Calculated properties

Compound  Symmetry  Method  Formation energy from the elements [eV per atom]
Bi2Te  P-3m1  vdW-DF-cx  -0.1
trigonal manganese antimonate (MnSb₂O₆)  P321  PBE+U  -2.0